First-principles data

GGA-PBEsol gives C diffusion along the Σ5 (310)[001] symmetric tilt grain boundary in bcc Mo (remark: the same calculation in r2SCAN missed its lab check) a solute segregation energy from the preferred site in bulk molybdenum (negative for binding) of -2.35 eV.